DFT-r2SCAN gives ordered Mg₀.₂₅Zn₀.₇₅Se (space group P4̄3m, cubic) an αV/3 at 300 K (r2SCAN, full QHA) of 7.7 ppm/K, an absolute ratio of negative- to positive-Grüneisen mode contributions to thermal expansion at 300 K, calculated with r²SCAN of 18 % and a r2SCAN thermoelastic relaxation strength Δ at 300 K of 5.45 parts per thousand.

DFT-r2SCAN predicts that Y₃Ni₄Ga₄ (space group Immm, orthorhombic) has an αV/3 at 300 K (r2SCAN, full QHA) of 14.6 ppm/K and an absolute ratio of negative- to positive-Grüneisen mode contributions to thermal expansion at 300 K, calculated with r²SCAN of 1 %.

DFT-r2SCAN predicts that Y₄Ir₃Ge (space group Pmm2, orthorhombic) has an αV/3 at 300 K (r2SCAN, full QHA) of 11.6 ppm/K and an absolute ratio of negative- to positive-Grüneisen mode contributions to thermal expansion at 300 K, calculated with r²SCAN of 4 %.

DFT-r2SCAN predicts that corundum-type Lu₂S₃ has an αV/3 at 300 K (r2SCAN, full QHA) of 6.8 ppm/K and an absolute ratio of negative- to positive-Grüneisen mode contributions to thermal expansion at 300 K, calculated with r²SCAN of 4 %.

DFT-r2SCAN predicts that BaZnO₂ (space group P3₁21, trigonal) has an αV/3 at 300 K (r2SCAN, full QHA) of 10.2 ppm/K and an absolute ratio of negative- to positive-Grüneisen mode contributions to thermal expansion at 300 K, calculated with r²SCAN of 2 %.

r2SCAN+rVV10 gives Bi₃Sb (space group R3m, rhombohedral) an αV/3 at 300 K (r2SCAN, full QHA) of 13.5 ppm/K and a fraction of the positive contribution to thermal expansion canceled by modes with negative Grüneisen parameters at 300 K (dispersion-corrected r2SCAN) of 3 %.

DFT-r2SCAN gives Ruddlesden-Popper Sr2TiO4 (space group I4/mmm) an αV/3 at 300 K (r2SCAN, full QHA) of 11.8 ppm/K and an absolute ratio of negative- to positive-Grüneisen mode contributions to thermal expansion at 300 K, calculated with r²SCAN of 0.00 %. Experiment gives it a linear thermal expansion coefficient of 12.7 10⁻⁶/K (K2NiF4 type, along c, 298 to 1273 K).

r2SCAN+rVV10 gives Al2GeTe (space group I-42d) an αV/3 at 300 K (r2SCAN, full QHA) of 6.1 ppm/K and an absolute ratio of negative- to positive-Grüneisen mode contributions to thermal expansion at 300 K, calculated with r²SCAN of 17 %.

r2SCAN+rVV10 gives ZnAlPS (space group Pmm2, orthorhombic) an αV/3 at 300 K (r2SCAN, full QHA) of 5.9 ppm/K, an absolute ratio of negative- to positive-Grüneisen mode contributions to thermal expansion at 300 K, calculated with r²SCAN of 10 % and an adiabatic temperature rise per unit pressure at 300 K from dispersion-corrected r2SCAN of 2.91 K/GPa.

DFT-r2SCAN predicts that ordered ScSe₀.₇₅S₀.₂₅ (space group R3̄m, rhombohedral) has an αV/3 at 300 K (r2SCAN, full QHA) of 13.9 ppm/K, an absolute ratio of negative- to positive-Grüneisen mode contributions to thermal expansion at 300 K, calculated with r²SCAN of 0.00 % and a mean linear CTE mismatch with 21 × 10⁻⁶/K at 300 K (r2SCAN) of 8.0 ppm/K.

r2SCAN+rVV10 gives La₄Bi₃ (space group I4̄3d, cubic) an αV/3 at 300 K (r2SCAN, full QHA) of 10.9 ppm/K, a fraction of the positive contribution to thermal expansion canceled by modes with negative Grüneisen parameters at 300 K (dispersion-corrected r2SCAN) of 0.00 % and a classical-limit thermal pressure coefficient (r2SCAN+vdW) of 1.56 MPa/K.

r2SCAN+rVV10 predicts that scheelite-type CaSeO₄ has an αV/3 at 300 K (r2SCAN, full QHA) of 13.9 ppm/K and an absolute ratio of negative- to positive-Grüneisen mode contributions to thermal expansion at 300 K, calculated with r²SCAN of 0.00 %.